Simulation summary

Compound	Space group	Method	Mean Bader charge (K) [e]	Mean Bader charge (Sr) [e]	Mean Bader charge (Cd) [e]	Mean Bader charge (Bi) [e]	Mean Bader charge (Sb) [e]
orthorhombic K2SrCdBiSb	Pmc2_1, orthorhombic	r2SCAN+rVV10	0.72	1.39	0.10	-1.50	-1.43